When a free-standing (0001) film of 10 cation layers cut from wurtzite (P63mc) ZnO (2×2 cell, with 2 × (OH⁻ added on the positive face and H⁺ added on the negative face) per 36 Å² cell) is calculated with r2SCAN+rVV10 (remark: not checked against measurements), the in-plane surface stress τ in the direction of the 6.46 Å cell vector (positive in tension) is 1.35 N/m, the surface stress perpendicular to the 6.46 Å cell edge (tensile positive) is 1.21 N/m and the surface shear stress magnitude along the 6.46 Å cell vector is 0.02 N/m.